DFT results

According to DFT (PBEsol), MgHfNi2 (Immm) has an average DOS within approximately ±0.4 eV of the Fermi level of 0.681 states/eV per atom and a max. Γ phonon freq. (computed cell) of 304.4 1/cm.
At the TPSSh level, InGeCrF6 (P3) (-0.75% uniaxial strain along [11-20]) shows a max. atomic spin moment ms of 2.846 μ_B.
At the DFT (r2SCAN) level, In2Ga2N3As (Pmm2) (+1.2% biaxial strain in the (010) plane) shows an average DOS within approximately ±0.2 eV of the Fermi level of 0.092 states/eV per atom, an energy relative to the unstrained structure of 3.191 meV per atom and an average in-plane stress (σxx + σyy)/2 (tensile > 0) of 2.671 GPa.
At the MS1 level, NbZr3CN3 (Pmm2) shows a ΔHf of -1.42 eV/atom.
According to PET-OMAD-S+D3(BJ) (machine-learned potential), ordered CdBr₁.₂₅Cl₀.₇₅ (Pm) has a ΔHf of -1.11 eV/atom.
According to DFT (r2SCAN), Nb₂Mo₃Al (R3̄m) has a bulk resistivity at room temperature of 17.4 uOhm cm.
According to DFT (PBEsol), CdGaAlSSe₃ (P1) (+2% biaxial strain in the (001) plane) has a mean atomic volume of 24.9 Å^3/atom.
According to HSEsol, ordered Hg₀.₄Mg₀.₆S (R3m) has a calculated direct band gap of 1.837 eV and a direction-averaged hole mass mh (harmonic mean) of 0.433 m₀.
According to DFT (r2SCAN), Mg₂Pd (I4/mmm) (on the lattice of Ti2Pd) has a ρ0λ within the basal plane of 8.822 10⁻¹⁶ Ω m² and a c-axis resistivity scaling figure of merit (ρ0λ) of 12.71 10⁻¹⁶ Ω m².
At the DFT (r2SCAN) level, YScN₂ (Pmmn) (-0.75% biaxial strain in the (001) plane) shows a min. optical phonon freq. at Γ (imag. as negative) of 150.3 1/cm.
At the PBEsol+D3(BJ) level, BaSrCdSb₂ (Cm) shows a mean atomic volume of 32.7 Å^3/atom.
According to DFT (PBEsol), Al₅NP₄ (I4̄) has an elastic modulus C13 of 79.78 GPa, an elastic modulus C33 of 147.0 GPa, an elastic modulus C44 of 70.89 GPa, a Poisson's ratio (Voigt–Reuss–Hill average) of 0.279, a calculated Vickers hardness (empirical relation) of 7.962 GPa and an aggregate compressional wave velocity VP of 8.241 km s⁻¹.
According to PET-OMat-S (machine-learned potential), B2 RhIn (+0.8% biaxial strain in the (110) plane) has an energy relative to the unstrained structure of 1.407 meV per atom and an average in-plane stress (σxx + σyy)/2 (tensile > 0) of 1.628 GPa.
At the PET-OMat-S (machine-learned potential) level, PtAl5 (P-3m1) shows an elastic modulus C44 of 29.10 GPa, a Poisson's ratio (Voigt–Reuss–Hill average) of 0.397, an aggregate compressional wave velocity VP of 4.572 km s⁻¹, an aggregate shear-wave velocity VS of 1.890 km s⁻¹ and an elastic Debye temperature θD of 252.0 K.
According to DFT (r2SCAN), SnHfSi₂O₇ (C2) has a ΔHf of -2.87 eV/atom.
At the DFT (PBEsol) level, Sr₄SnPbO₈ (C2/m) shows a mean distance between the lead site and the 6 closest atoms of 2.157 Å.
At the hybrid DFT (HSE06) level, CsLi₂Cl₃ (P4̄m2) shows a mean atomic volume of 25.6 Å^3/atom.
At the DFT (r2SCAN) level, MgZr₃ (P6₃/mmc) (remark: doubtful) shows a basal-plane ρe-ph at room temperature of 136.5 uOhm cm, a c-axis ρe-ph at room temperature of 114.6 uOhm cm, a λep of 0.994 and a mean free path of electrons at room temperature of 1.286 nm.
According to PET-OMAD-S+D3(BJ) (machine-learned potential), tribromoborane (P6₃/m) (remark: without LO-TO splitting) has a highest phonon wavenumber at q = 0 (without LO–TO splitting) of 794 1/cm.
At the DFT (PBEsol) level, La₂NiAs₂ (I4/mmm) shows a min. optical phonon freq. at Γ (imag. as negative) of 43.31 1/cm.
According to DFT (r2SCAN), Y₂Ir₂In (Immm) has a mean atomic volume of 21.5 Å^3/atom.
According to DFT (PBEsol), Zn3In3AsP2Te3 (Cm) has a calculated band gap Eg of 0.41 eV.
According to vdW-DF2, half-Heusler HfIrSb (F4̄3m) has a min. optical phonon freq. at Γ (imag. as negative) of 138.4 1/cm.
According to hybrid DFT (HSE06), Rb2PtF6 (Fm-3m) has a calculated direct band gap of 5.023 eV.